First-principles data

Si diffusion along Si⁰-Si⁺-O in SiO$_{2}$/Si(110) interface model C (entry 47, d_Si-Si = 2.35 Å, ∠Si-O-Si = 141°) at strain ε = +3.2% by r2SCAN (VASP, relaxed) => formation energy relative to the atom in crystalline Si 4.08 eV, energy change in the hop -1.65 eV
Ge jump along the O-Si⁴⁺-O unit around site 12 (Si-O-Si bond angles of 128° and 127°) in model D of the Si(110)-SiO$_{2}$ interface by r2SCAN (CP2K, relaxed) => formation energy relative to the atom in crystalline Si 3.88 eV, energy change in the hop 0.758 eV